r2SCAN+rVV10 run on BPO4(100) covered by TaC(100) (remark: this method failed a lab check: work of separation) finished: work of separation = 0.32 J/m²
r2SCAN+rVV10 with HSE06 band edges run on InAs(110)/AlF3(11-20) finished: valence offset (film less substrate) = 6.96 eV, conduction offset (film less substrate) = -3.50 eV
r2SCAN+rVV10 with HSE06 band edges run on ZnSe(110)/Gd3BiO3(100) (remark: 4f levels left out) finished: valence offset (film less substrate) = -2.41 eV, conduction offset (film less substrate) = -0.69 eV
DFT (r2SCAN) run on SrSi on α-Ga2O3(0001) finished: interface energy = -5.56 J/m²
r2SCAN+rVV10 run on Bi2Te3(0001) covered by BeTe(110) finished: work of separation = 0.23 J/m², shortest distance across = 3.86 Å, interface dipole = -0.05 eV
r2SCAN+rVV10 run on InAs(110) covered by ZrB12(110) (remark: this method failed a lab check: work of separation) finished: work of separation = 1.59 J/m²
r2SCAN+rVV10 with HSE06 band edges run on Cu(001) on quartz-type SiO2(0001) finished: electron barrier = 2.25 eV; vs experiment: Cu on SiO2 (amorphous): Schottky barrier for electrons = 3.8 eV (film, SiO2 electron affinity taken as 0.9 eV, C-V)
r2SCAN+rVV10 run on c-BN(110) covered by SnTe(110) finished: work of separation = 0.36 J/m², shortest distance across = 3.09 Å, interface dipole = -0.16 eV
r2SCAN with HSE06 band edges run on crystalline HfN electrode on amorphous Al2O3, interfacial oxygen 7 nm⁻² (remark: a learned potential made the glass; doubtful) finished: hole barrier = 3.712 eV
DFT (r2SCAN) run on antimony occupying Ge or Si lattice sites at the interface of Si0.75Ge0.25 on (110)-oriented silicon, 1.19 × 10¹⁴ atoms per square centimeter (remark: the alloy is an ordered stand-in) finished: energy relative to the main interface site (in place of Si, in the interior of Si) = 0.01 eV, energy relative to the main interface site (in place of Si, in the fifth atomic layer of Si) = 0.01 eV, energy relative to the main interface site (in place of Si, in the third atomic layer of Si) = 0.01 eV, energy relative to the main interface site (in place of Si, in the second atomic layer of Si) = 0.01 eV, energy relative to the main interface site (in place of Si, in the first atomic layer of Si) = 0.01 eV, energy relative to the main interface site (in place of Ge, in the first atomic layer of Si0.75Ge0.25) = 0.00 eV
DFT (r2SCAN) run on Sn substituting for Si at the PtSi(001)/Si(001) interface, 0.84 × 10¹⁴ atoms per square centimeter (remark: the Fermi level reaches a band edge; an idealized interface; this method failed its lab check) finished: electron barrier = 0.74 eV, hole barrier = 0.04 eV
r2SCAN+rVV10 run on Ag(111) on SrO(001) (remark: this method failed a lab check: a work of adhesion's change between two substrates) finished: work of separation = 0.73 J/m², work of adhesion (at most twice the metal's surface energy) = 0.73 J/m², contact angle = 114 degrees
DFT (r2SCAN) run on Hf3Mg electrode on amorphous Al2O3 (remark: a learned potential made the glass; this method failed a lab check: effective work function on HfO₂) finished: effective work function = 3.609 eV
r2SCAN+rVV10 run on bilayer NbS3 (remark: this method failed a lab check: work of separation) finished: work of separation = 0.329 J/m²
r2SCAN+rVV10 with HSE06 band edges run on WTe2(001)/AlGaN2(010) [wurtzite (10-10)] interface (remark: this method failed a lab check: a barrier's change between two metals on one substrate) finished: electron barrier = 2.31 eV, hole barrier = 2.08 eV
r2SCAN+rVV10 run on Nb5Te4(100) covered by B13C2(01-12) finished: work of separation = 1.44 J/m², shortest distance across = 2.15 Å, contact potential = 1.03 eV
r2SCAN+rVV10 run on Ru(0001) on CuAlO2(01−12) finished: spacing = 2.07 Å
r2SCAN+rVV10 run on Fd-3m ScNi2(110) on I-42d CdSnAs2(110) (remark: this method failed a lab check: work of separation) finished: work of separation = 2.62 J/m²
r2SCAN+rVV10 with HSE06 band edges run on CoSi2(111)/ML ZrS3 (remark: this method failed a lab check: a barrier's change between two contacts, against spectra) finished: electron barrier = 0.382 eV, hole barrier = 1.642 eV
DFT (r2SCAN) run on TiN(111)/4H-SiC(0001) contact with interfacial Al_Si substitution, 3.05 × 10¹⁴ atoms per square centimeter (remark: an idealized interface; this method failed its lab check on Si and Ge) finished: energy relative to the main interface site (in place of Si, in the interior of 4H-SiC) = 0.52 eV, energy relative to the main interface site (in place of Si, in the fifth atomic layer of 4H-SiC) = 0.45 eV, energy relative to the main interface site (in place of Si, in the third atomic layer of 4H-SiC) = 0.35 eV, energy relative to the main interface site (in place of Si, in the first atomic layer of 4H-SiC) = 0.00 eV
r2SCAN+rVV10 run on Ga2AsP(100) [zincblende (110)] covered by ScPt(110) finished: shortest distance across = 2.44 Å, interface dipole = -0.70 eV
DFT (r2SCAN) run on Mn substituting for Al or Ga at the Al0.5Ga0.5As/GaAs(001) interface, 1.56 × 10¹⁴ atoms per square centimeter finished: segregation energy (from the interior of GaAs) = 0.02 eV, segregation energy (from the interior of Al0.5Ga0.5As) = -0.04 eV, partition energy (inside Al0.5Ga0.5As less inside GaAs) = 0.06 eV
r2SCAN+rVV10 run on P-3m1 Ta2C(01-11) on P31c Si3N4(10-10) finished: shortest distance across = 2.16 Å, interface dipole = -1.17 eV
HSE06 with r2SCAN's spin-orbit shift run on BiOI/SnSe2 heterobilayer finished: calculated lower sheet's gap = 1.452 eV, calculated upper sheet's gap = 2.015 eV